Calculations on Ti4Co2AgIn4 (space group P2/m) (under biaxial strain of -1.2% in the (001) plane) with DFT (r2SCAN) yield a lattice constant a of 7.150 angstrom, a unit-cell parameter b of 3.044 angstrom, a c-axis length of 8.769 angstrom, a mass density of 7.645 g/cm^3, a mean nearest-neighbor separation of 2.578 angstrom and a minimum distance from Ti to its nearest neighbors of 2.406 angstrom.

Calculations on InGaTe2 (space group I222) (under 1 GPa) with DFT-PBEsol yield a mean atomic volume of 27.5 Å^3/atom.

With DFT (LDA), we obtain for TiAlCo2 (space group P4/mmm) a magnetic moment per atom of 0.11 μB/atom. Measurements on TiAlCo2 (L2_1 Heusler, Fm-3m) find a saturation moment per atom of 0.185 μB.

With LAK, we obtain for BaSrBi2O6 (space group Cm) a calculated band-gap energy of 0.60 eV.

Calculations on Ti3Co2Au3 (space group P-62m) (+2.25% [11-20]/[0001] shear strain) with DFT-PBEsol yield a N(E) within ~0.2 eV of EF of 0.759 states/eV per atom, a strain energy of 1.441 meV atom⁻¹ and a shear stress σs of 1.408 GPa.

With rSCAN, we obtain for Cu2InAlS2Se2 (space group P1) an electron effective mass m* of 0.15 m_0.

With hybrid DFT (HSE06), we obtain for L12 FePd3 (space group Pm-3m) a magnetic moment per atom of 1.14 μB/atom. As measured, FePd3 (Pm-3m) has a saturation moment per atom of 1 μB (Cu3Au type, approximate value).

Calculations on BaGe3Te4 (space group Pm) with r2SCAN-L yield a formation energy per atom of -0.51 eV atom⁻¹.

With r2SCAN+SOC, we obtain for Mo16AgAu (space group C2/m) (+1.6% uniaxial strain parallel to [100]) a N(E) within ~0.4 eV of EF of 0.813 states/eV per atom.

With DFT (r2SCAN), we obtain for HgCdSeTe (space group P3m1) (-1.2% uniaxial strain parallel to [1-100]) a strain energy of 0.490 meV atom⁻¹ and a uniaxial stress (tension positive) of -0.409 GPa.

Calculations on Ta3Ir2PdGaAlIn (space group Pm) (+0.75% uniaxial strain parallel to [001]) with DFT (r2SCAN) yield a longest In–neighbour distance in the first coordination sphere of 3.016 angstrom and a mean ε_trans of -0.248 %.

Calculations on Rb2TeSeS4 (space group P1) (+1.2% uniaxial strain parallel to [001]) with DFT (r2SCAN) (remark: doubtful) yield a hole conductivity effective mass (directional harmonic mean) of 1.372 m_0.

With PET-OMat-S (machine-learned potential), we obtain for La2FeNiO6 (space group R-3) a min. optical phonon freq. at Γ (imag. as negative) of 53.05 cm^-1.

With PET-OMat-S (machine-learned potential), we obtain for Au5NiBi (space group P4/mmm) (remark: without LO-TO splitting) a highest optical phonon frequency at Γ of 146 cm^-1.

With hybrid DFT (HSE06), we obtain for Pd3S (space group Cmcm) (-1.5% uniaxial strain parallel to [100]) a calculated band-gap energy of 0.00 eV.

With PET-OMAD-S (machine-learned potential), we obtain for ScBiS3 (space group R3c) (-1% biaxial strain in the (0001) plane) a mean atomic volume of 23.2 Å^3/atom.

Calculations on SrPdAl2 (space group P2_1/m) with PET-OMat-S (machine-learned potential) yield a formation energy per atom of -0.62 eV atom⁻¹.

Calculations on K2TiWN4 (space group I-4) with DFT-PBEsol (remark: without LO-TO splitting) yield a highest optical phonon frequency at Γ of 1027 cm^-1.

Calculations on Os6BSi2 (space group P-62m) (same cell size and shape as Fe6BSi2) with DFT (r2SCAN) yield a calculated band-gap energy of 0.00 eV.

Calculations on rock-salt yttrium nitride (space group Fm-3m) (under biaxial strain of -1.6% in the (110) plane) with revM06 yield a calculated band-gap energy of 2.63 eV. Measurements on unstrained YN (Fm-3m) find a band gap of 1.5 eV.

Calculations on C11H12FIN4O3 (space group P1) with TASK yield a hole conductivity effective mass (directional harmonic mean) of 2.584 m_0.

Calculations on ScNb4Fe5 (space group P4/mmm) (+2.4% uniaxial strain parallel to [100]) with DFT (r2SCAN) yield a N(E) within ~0.2 eV of EF of 0.699 states/eV per atom, a spin polarization near the Fermi level of 51.12 % and a largest on-site spin moment of 1.652 μ_B.

Calculations on MgSnSi2O7 (space group C2) with hybrid DFT (HSE06) yield an onset of the high-absorption region (α ≥ 10/μm) of 6.768 eV, a reflectivity R(λ = 589 nm) of 6.275 %, a n at 589 nm of 1.669, an imaginary refractive index (589 nm) of 0.000, a n at 193 nm of 1.951 and an imaginary refractive index (193 nm) of 0.070.

Calculations on CrPt (space group P4/mmm) (-3% uniaxial strain parallel to [001]) with DFT (r2SCAN) yield a mean atomic volume of 14.4 Å^3/atom.

Calculations on NaAu3VTe4 (space group P-43m) with rMS-RPBEl yield a N(E) within ~0.2 eV of EF of 0.327 states/eV per atom, a spin polarization near the Fermi level of 87.67 % and a largest on-site spin moment of 1.478 μ_B.

With DFT (r2SCAN), we obtain for V4W4Sn (space group Imm2) (under 4 GPa) a lattice constant a of 3.128 angstrom, a unit-cell parameter b of 9.270 angstrom, a c-axis length of 9.345 angstrom, a mass density of 12.97 g/cm^3, a mean nearest-neighbor separation of 2.601 angstrom and a minimum distance from Sn to its nearest neighbors of 2.739 angstrom.

Calculations on NiIn5 (space group I4/mcm) with DFT-PBEsol yield a mean atomic volume of 21.7 Å^3/atom.

Calculations on ScInTe2 (space group R-3m) with DFT (LDA) yield a N(E) within ~0.2 eV of EF of 0.243 states/eV per atom and a mean carrier speed at the Fermi energy of 2.630 10⁵ m/s.

Calculations on HfNbF6 (space group Fm-3m) ((111) biaxial strain, ε∥ = +1%, ε⊥ = 0) with r2SCAN-L yield a N(E) within ~0.2 eV of EF of 1.435 states/eV per atom.

Calculations on Ag5F4I (space group I4/m) (under biaxial strain of +2.25% in the (001) plane) with hybrid DFT (HSE06) yield a mean atomic volume of 18.4 Å^3/atom.

With mBEEF, we obtain for MnPd7 (space group I4/mmm) a magnetic moment per atom of 0.00 μB/atom.

Calculations on BaSb2O6 (barium antimonate) (space group P-31m) (same cell size and shape as PbSb2O6) with mBJ yield a calculated band-gap energy of 4.78 eV.